DFT results

| Crystal | Space group | Theory | Result |
|---|---|---|---|
| Ca1 Nb1 O6 Sc2 | No. 155 | DFT-PBE | mean density of states in a window of roughly ±0.2 eV centred on EF 0.428 states/eV per atom |
| zinc-blende SiSn | - | optB88-vdW | CBM effective mass 0.02 m₀ |